First-principles data

Crystal & Symmetry & System & Method & Remark & Substitution energy [eV] \\
\hline
tetragonal HfZr$_2$CN$_2$ & I4/mmm, No. 139 & Si dopant on a C site, 1 in 5 & AM05 & doubtful: it includes the strain energy of another functional's geometry & 3.48 \\